Calculated properties

With r2SCAN+rVV10, we obtain for PtAl(100) (P2₁3) deposited on Sc₄C₃(100) (I4̄3d) an interfacial dipole of 1.89 eV.
Calculations on TaAs(001) (I4₁md) deposited on As₂O₅(100) (P2₁2₁2₁) with r2SCAN+rVV10 yield an interfacial dipole of -0.98 eV.
With r2SCAN+rVV10, we obtain for Pnnm FeSe2(101) on Fd-3m Ge(110) an interfacial dipole of 0.03 eV.
Calculations on CuPN₂(100) (I4̄2d) deposited on MgB₄(100) (Pnma) with r2SCAN+rVV10 yield an interfacial dipole of 1.23 eV.
Calculations on ZrSi₂(010) (Cmcm) deposited on WO₃(001) (P4/nmm) with r2SCAN+rVV10 yield an interfacial dipole of -1.85 eV.
Calculations on SrP(101̄0) (P6̄2m) deposited on GdScO₃(001) (Pnma) with r2SCAN+rVV10 yield an interfacial dipole of 0.23 eV.
With r2SCAN+rVV10, we obtain for Mo0.25W0.75Te2 on SnS an interfacial dipole of -0.038 eV.
With r2SCAN+rVV10, we obtain for a bilayer with GaSe on top of GeBi₂Te₄ an interfacial dipole of -0.027 eV.
Calculations on Ti₂C(110) (Fd3̄m) deposited on RbI(110) (Fm3̄m) with r2SCAN+rVV10 yield an interfacial dipole of 1.65 eV.
With r2SCAN+rVV10, we obtain for R-3c InF3(01-12) on P42/mnm MnF2(101) an interfacial dipole of 0.44 eV.
With r2SCAN+rVV10, we obtain for a bilayer with BiBrTe on top of WSe₂ an interfacial dipole of 0.011 eV.
With r2SCAN+rVV10, we obtain for NbAs(001) (I4₁md) deposited on LiZnP(110) (F4̄3m) an interfacial dipole of 0.88 eV.
With r2SCAN+rVV10, we obtain for Pt₂Ge₃(100) (Pnma) deposited on AlN(101̄0) (P6₃mc) an interfacial dipole of 0.28 eV.
With r2SCAN+rVV10, we obtain for V₂O₅(001) (P2₁/m) deposited on InN(0001)A (P6₃mc) an interfacial dipole of 2.38 eV.
With r2SCAN+rVV10, we obtain for I-42d AgInSe2(101) on I-42d ZnSnAs2(101), fit 2 an interfacial dipole of 0.46 eV.
With r2SCAN+rVV10, we obtain for a bilayer with SbI₃ on top of PbFI an interfacial dipole of 0.015 eV.
Calculations on a bilayer with HfSe₃ on top of BiOBr with r2SCAN+rVV10 yield an interfacial dipole of 0.007 eV.
With r2SCAN+rVV10, we obtain for CdCl₂(0001) (R3̄m) deposited on Bi₂O₂Te(101) (I4/mmm) an interfacial dipole of 0.01 eV.
Calculations on F-43m AlP(110) on Im-3 IrSb3(110) with r2SCAN+rVV10 yield an interfacial dipole of 0.11 eV.
Calculations on SrAgP(0001) (P6₃/mmc) deposited on Xe(111) (Fm3̄m) with r2SCAN+rVV10 yield an interfacial dipole of 0.92 eV.
Calculations on CoGe₂(201) (Cmce) deposited on Cu₃NbS₄(110) (P4̄3m) with r2SCAN+rVV10 yield an interfacial dipole of -1.26 eV.
With r2SCAN+rVV10, we obtain for ZrIr₃(111) (Pm3̄m) deposited on GeO₂(101̄0) (P3₁21) an interfacial dipole of -1.10 eV.
With r2SCAN+rVV10, we obtain for a bilayer with antimonene on top of BiTeI (remark: unreliable, as it has next to no gap) an interfacial dipole of -0.013 eV.
With r2SCAN+rVV10, we obtain for NdPt₂(100) (Fd3̄m) deposited on Ba₃P₄(110) (Fdd2) an interfacial dipole of 0.44 eV.
Calculations on Pm-3m NdHg(100) on Fd-3m ZnGa2O4(100) with r2SCAN+rVV10 yield an interfacial dipole of -1.49 eV.
With r2SCAN+rVV10, we obtain for I41md NbAs(001) on F-43m GaN(110) an interfacial dipole of -0.12 eV.
With r2SCAN+rVV10, we obtain for I4/mcm Ba3SiO5(110) on Pbcn CaNb2O6(100) an interfacial dipole of 0.25 eV.
With r2SCAN+rVV10, we obtain for Cmcm La3TaO7(001) on P31c Si3N4(10-10) an interfacial dipole of -2.22 eV.
With r2SCAN+rVV10, we obtain for Cmcm ScGe2(010) on P-43m Cu3TaS4(100) an interfacial dipole of -1.41 eV.
With r2SCAN+rVV10, we obtain for NbAs(001) (I4₁md) deposited on FeP₂(101) (Pnnm) an interfacial dipole of -0.38 eV.
With r2SCAN+rVV10, we obtain for Ta₂AlC(0001) (P6₃/mmc) deposited on MgIn₂S₄(100) (Fd3̄m) an interfacial dipole of 1.12 eV.
Calculations on Cmcm HfSi2(001) on Cmc21 Si2N2O(100) with r2SCAN+rVV10 yield an interfacial dipole of -0.07 eV.